When a sheet of NiV2O6 (+1.5% biaxial strain in its plane) is calculated with PBEsol+U, the maximum atom-resolved spin moment is 1.649 μ_B.
When LiNiAsO4 (space group Pnma) is calculated with PBE+U, the maximum atom-resolved spin moment is 1.800 μ_B.
When CrCoP (space group Pmn2_1) is calculated with PBE, the maximum atom-resolved spin moment is 1.870 μ_B.
We ran PBE on CoNiC2O6 (space group R-3) (+0.8% equibiaxial strain in (10-10)) and found that its maximum atom-resolved spin moment is 2.572 μ_B, its energy difference ΔE with respect to the unstrained lattice is 0.594 meV atom⁻¹ and its mean biaxial stress (tension positive) is 1.621 GPa.
We ran PBE+U on Gd2TlSi3 (space group Fddd) and found that its maximum atom-resolved spin moment is 6.940 μ_B.
We ran HSE06 on Hf11VO24 (space group Pmm2) and found that its maximum atom-resolved spin moment is 0.786 μ_B.
We ran SCAN on YFeO3 (space group P63/mmc) (+1.5% biaxial strain in the (0001) plane) (remark: not the ground state) and found that its maximum atom-resolved spin moment is 4.125 μ_B.
We ran r2SCAN on MnZrO3 (space group R3c) (remark: not the ground state) and found that its maximum atom-resolved spin moment is 4.496 μ_B.
When Ni6InSi6 (space group P6/mmm) is calculated with PBE, the maximum atom-resolved spin moment is 0.000 μ_B.
When YCr3Co4O12 (space group Im-3) is calculated with PBE+U, the maximum atom-resolved spin moment is 3.000 μ_B.
We ran PBE on Bi2FeAlO6 (space group P4/mmm) (pressurized to 8 GPa) (remark: doubtful) and found that its maximum atom-resolved spin moment is 2.026 μ_B.
When CdMnNb2O7 (space group Ima2) is calculated with PBE+U, the maximum atom-resolved spin moment is 4.650 μ_B.